Calculated properties

With PBEsol on HSE06 geometries, we obtain for a nitrogen vacancy paired with an yttrium dopant on an aluminum site in wurtzite AlN in P63mc (charge -1, spin 1, about Cs symmetry, nucleus: N with 4 Al at 1.88 to 1.91 Å, 4.2 Å from the atom with the most spin, mean of 2 alike) (remark: the ground state is unsure) an isotropic part of the nitrogen-14 hyperfine tensor of 6.30 MHz, an axial part b of the ¹⁴N hyperfine interaction (A∥ = a_iso + 2b) of 0.78 MHz, a ¹⁴N NQCC of 0.11 MHz and a local spin population from Voronoi analysis of 0.034 electrons.